First-principles data

DD-PBE0 on HSE06 geometries run on elemental silicon (Si), defect pair of a Si vacancy and F at an interstitial site (V_Si–Fᵢ), charge -1, spin 1, about C3v symmetry, nucleus: Si with 3 Si at 2.33 to 2.36 Å, with the most spin, mean of 3 alike finished: N↑ − N↓ in the atom's Voronoi cell = 0.344 electrons
DD-PBE0 on HSE06 geometries run on alpha-quartz SiO2 (P3221), C on Si's site next to C on Si's site, charge +1, spin 1/2, about C1 symmetry, nucleus: Si with 4 O at 1.61 Å, 3.53 Å from the atom with the most spin finished: N↑ − N↓ in the atom's Voronoi cell = 0.000 electrons
HSE06 run on monoclinic hafnium(IV) oxide (P2₁/c), Nb dopant on a Hf site (Nb_Hf), charge -1, spin 1, about C1 symmetry, nucleus: Hf with 7 O at 2.06 to 2.25 Å, 3.38 Å from the atom with the most spin finished: N↑ − N↓ in the atom's Voronoi cell = 0.012 electrons, integrated d spin density inside the atomic PAW sphere = 0.009 electrons
DD-PBE0 on HSE06 geometries run on β-trisilicon tetranitride, Fe at an interstitial site (Feᵢ), charge -2, spin 1, about Cs symmetry, nucleus: Si with 4 N at 1.79 to 1.89 Å and 1 Fe at 2.29 Å, 2.29 Å from the atom with the most spin, mean of 2 alike finished: N↑ − N↓ in the atom's Voronoi cell = -0.110 electrons
HSE06 run on 4H-SiC (P63mc), W on Si's site, 4H polytype, charge +1, spin 1/2, on the quasi-cubic site of Si, about Cs symmetry, nucleus: Si with 4 C at 1.88 to 1.91 Å, 3.17 Å from the atom with the most spin, mean of 2 alike finished: N↑ − N↓ in the atom's Voronoi cell = 0.008 electrons, s-orbital spin population in the atom's PAW sphere = 0.002 electrons, p-projected spin magnetization within the atom's PAW sphere = 0.003 electrons